Computed values

Q: What does r2SCAN+rVV10 give for Bi2ZrSnS6 (Pmn21)?
A: The magnetic moment is 0.00 μB/atom.

Task: estimate the r2SCANh result for CrRuO4 (I41md).
Answer: magnetic moment 0.00 μB/atom